Computed values

According to r2SCAN+D3(BJ), a sheet of WMoSSe3 [P21/m] (1 layer) (remark: doubtful) has an ionization potential of 5.71 eV.

According to r2SCAN+rVV10, the (001) surface of LuPO4 [I41/a] (11.0 Å film) has an ionization potential of 7.62 eV.